First-principles data

HfO2 in Pca21, Sc on Hf's site next to Zr on Hf's site, charge 0, spin 1/2, about C1 symmetry, nucleus: Hf with 7 O at 2.02 to 2.25 Å, 2.25 Å from the atom with the most spin; DD-PBE0 on HSE06 geometries (remark: the electron may be partly the host's own; the isotropic part lacks core polarization); isotropic ¹⁷⁷Hf hyperfine coupling a: -14.6 MHz; axial ¹⁷⁷Hf hyperfine coupling b (A∥ = a + 2b): -0.69 MHz
ordered Hf0.5Zr0.5O2 in Pc, Ti(Hf)-C(O) associate, polar orthorhombic phase, Hf and Zr in alternate (001) planes, charge -1, spin 1/2, on the O site with 2 Hf and 1 Zr at a mean 2.11 Å, about C1 symmetry, nucleus: Hf with 6 O at 2.04 to 2.27 Å and 1 C at 2.25 Å, 2.25 Å from the atom with the most spin; PBEsol on HSE06 geometries (remark: hardly checked against measurements for such a metal; this charge is never the stable one; the isotropic part lacks core polarization); isotropic ¹⁷⁷Hf hyperfine coupling a: -4.35 MHz; axial ¹⁷⁷Hf hyperfine coupling b (A∥ = a + 2b): 0.78 MHz